RPBE on r2SCAN+rVV10 geometries gives a short-circuited Mo(110)/ZrO2(001)/Mo(110) capacitor with a polar Pca2_1 film (8 cation planes thick, bcc Mo strained to fit the film, abrupt single-domain model, polarization counted from cubic fluorite, with 1 O removed for each outermost cation at its top interface) (remark: not checked against measurements; an energy is sensitive to the k-mesh) an energy difference between the polarities (polarized up minus down) of 0.27 J/m².
r2SCAN+rVV10 predicts that a short-circuited W(110)/Hf0.5Zr0.5O2(001)/W(110) capacitor with a polar Pca2_1 film (8 cation planes thick, ordered alloy, bcc W strained to fit the film, abrupt single-domain model, polarization counted from cubic fluorite, with Mo in place of all the outermost cations and 1 O added for each outermost cation at its top interface) (remark: not checked against measurements; an energy is sensitive to spin) has an energy difference between the polarities (polarized up minus down) of -1.12 J/m².
RPBE on r2SCAN+rVV10 geometries gives a shorted capacitor of polar (Pca21) ZrO2 (001) between Ti-ended TiN(111) electrodes (8 cation planes thick, rock-salt TiN strained to fit the film, abrupt single-domain model, polarization counted from cubic fluorite, with 1/2 O added for each outermost cation at its top interface) (remark: not checked against measurements) an energy difference between the polarities (polarized up minus down) of -0.05 J/m².
LDA on r2SCAN+rVV10 geometries predicts that a short-circuited Mo(110)/Hf0.5Zr0.5O2(001)/Mo(110) capacitor with a polar Pca2_1 film (8 cation planes thick, ordered alloy, bcc Mo strained to fit the film, abrupt single-domain model, polarization counted from cubic fluorite, with Mo in place of all the outermost cations and 1 O added for each outermost cation at its top interface) (remark: not checked against measurements; an energy is sensitive to spin) has an energy difference between the polarities (polarized up minus down) of -1.05 J/m².